At the r2SCAN+rVV10 level, Ba5Se4Br [Immm] shows a 5d-projected local density of states at the Fermi level per eV per barium atom of 0.47, a 4p-projected local density of states at the Fermi level per eV per selenium atom of 0.027 and a 4p-projected local density of states at the Fermi level per eV per bromine atom of 0.015.